DFT results

V_O–Se complex near the a-Al₂O₃/a-InGaZnO₄ interface, depth in a-InGaZnO₄ = 0.2 Å, relative to interface 1 by DFT (r2SCAN) (remark: one site in one model; a lower structure may be missing; not checked against measurements) → detachment energy of selenium as a free atom when the Fermi level lies at the conduction band edge of amorphous InGaZnO₄ 1.73 eV